DFT results

crystal, symmetry, method, result
Ti4CoGa3, Pmm2, r²SCAN, "electrons per atom (filled shells, Ga 4p) 2.5; band centre from the Fermi level (filled shells, Ga 4p) -3.02 eV"
C28H18N4O8Zn2, P-1, r²SCAN+rVV10, "electrons per atom (filled shells, C 2p) 2.7; band centre from the valence band top (filled shells, C 2p) -4.63 eV; electrons per atom (filled shells, O 2p) 4.8; band centre from the valence band top (filled shells, O 2p) -2.96 eV"
AcAsO3, P21/m, r²SCAN, "electrons per atom (filled shells, As 4p) 1.7; band centre from the valence band top (filled shells, As 4p) -4.01 eV; electrons per atom (filled shells, O 2p) 4.8; band centre from the valence band top (filled shells, O 2p) -2.91 eV"
Rb2CuMnCl5, Cmc21, r²SCAN+U+rVV10, "electrons per atom (filled shells, Cl 3p) 5.7; band centre from the valence band top (filled shells, Cl 3p) -4.07 eV"
BaScIn2, P4/mmm, r²SCAN, "electrons per atom (filled shells, Ba 5p) 5.9; band centre from the Fermi level (filled shells, Ba 5p) -14.25 eV; electrons per atom (filled shells, Sc 3d) 1.8; band centre from the Fermi level (filled shells, Sc 3d) -1.57 eV; electrons per atom (filled shells, In 5s) 1.4; band centre from the Fermi level (filled shells, In 5s) -5.41 eV"
YbY2S4, I-42d, r²SCAN, "electrons per atom (filled shells, Yb 5d) 1.7; electrons per atom (filled shells, Yb 4f) 13.8; band centre from the valence band top (filled shells, Yb 4f) -0.09 eV; electrons per atom (filled shells, Y 4d) 1.8; electrons per atom (filled shells, S 3p) 4.7; band centre from the valence band top (filled shells, S 3p) -4.32 eV"
Sr4BiTe2Br, I4/mmm, r²SCAN+rVV10, "electrons per atom (filled shells, Te 5p) 5.4; band centre from the valence band top (filled shells, Te 5p) -2.29 eV; electrons per atom (filled shells, Br 4p) 5.7; band centre from the valence band top (filled shells, Br 4p) -4.80 eV"
CaTa2O3(PO4)2, C2/c, r²SCAN, "electrons per atom (filled shells, Ta 5d) 2.3; band centre from the valence band top (filled shells, Ta 5d) -3.97 eV; electrons per atom (filled shells, P 3p) 1.0; band centre from the valence band top (filled shells, P 3p) -5.04 eV; electrons per atom (filled shells, O 2p) 5.0; band centre from the valence band top (filled shells, O 2p) -2.61 eV"